Computed values

r2SCAN+rVV10 with HSE06 band edges predicts that a Sb_{Ge} center in trigonal BaCu2GeSe4 in P3121 has a (+1/0) thermodynamic transition level above the valence band edge of 0.87 eV, a (+1/0) thermodynamic transition level below the conduction band edge of 0.80 eV, a (0/-1) thermodynamic transition level above the valence band edge of 1.22 eV and a (0/-1) thermodynamic transition level below the conduction band edge of 0.45 eV. r2SCAN predicts that a random alloy of La0.25Sc0.75VO4 in I41/amd has a mixing energy of 22.4 meV per atom, an interaction parameter of mixing Ω_mix of 0.716 eV per shared site, a crystallographic density D_x of 4.04 g/cm³ and a (V − V_Vegard)/V_Vegard of 0.3 %. r2SCAN+rVV10 with HSE06 band edges predicts that a v_{Hg} center in monoclinic Ag2HgGeTe2S2 in C2 (Δμ at the growth limit of lowest defect ΔH_f) has a defect formation energy ΔH_D,q (q = 0, E_F = E_V) of 0.94 eV, a defect formation energy ΔH_D,q (q = -1, E_F = E_V) of 1.73 eV and a defect formation energy ΔH_D,q (q = -2, E_F = E_V) of 2.09 eV. r2SCAN with HSE06 band edges gives a Li_{Zn} center in double perovskite La2ZnPtO6 (Δμ at the growth limit of lowest defect ΔH_f) (remark: further charges may be stable) a ΔH_f (E_F = E_VBM + E_g/2) of -0.73 eV.